First-principles data

According to LAK on r²SCAN geometries, an O atom (neighbours Ga at 1.83 Å (which has 4 O), In at 2.20 Å (5 O), In at 2.26 Å (7 O), In at 2.41 Å (5 O); 3.68 Å from the defect) at an O vacancy holding one H (charge 0; as H on metal; the missing O was bonded to 1 In, 1 Ga and 2 Zn; nearest metals Zn at 1.7 Å, In at 2.1 Å, Ga at 2.3 Å, Zn at 2.4 Å and In at 3.4 Å) in a-InGaZnO₄ (cooling rate 270 K/ps) (remark: not checked against measurements; a learned potential made the glass; it may ionize in a larger cell; this form is never the stable one in HSE06) has a ¹⁷O Fermi contact term of -64.8 MHz, a principal ¹⁷O HFCC (smallest in magnitude) of -55.3 MHz, a principal ¹⁷O hyperfine coupling constant of intermediate magnitude of -55.6 MHz and a principal value of A(¹⁷O) with the largest magnitude of -83.4 MHz.